With HSE, we obtain for Al on Si's site next to Be on Si's site in 4H-SiC (P63mc) (4H polytype, charge -1, spin 1, on the hexagonal site of Si and the hexagonal site of Si, about C1 symmetry, nucleus: Si with 4 C at 1.86 to 1.90 Å, 1.86 Å from the atom with the most spin) (remark: the ground state is unsure; the isotropic part lacks core polarization) a Si-29 contact hyperfine constant of 13.4 MHz and an axial component b of the ²⁹Si hyperfine tensor (A∥ = a + 2b) of -0.61 MHz.
With DD-PBE0 on HSE06 geometries, we obtain for C on O's site next to interstitial K in α-quartz SiO2 (P3221) (charge +1, spin 1, about C1 symmetry, nucleus: Si with 3 O at 1.61 to 1.63 Å and 1 C at 1.82 Å, 1.82 Å from the atom with the most spin) (remark: the isotropic part lacks core polarization) a Si-29 contact hyperfine constant of 36.7 MHz and an axial component b of the ²⁹Si hyperfine tensor (A∥ = a + 2b) of 1.77 MHz.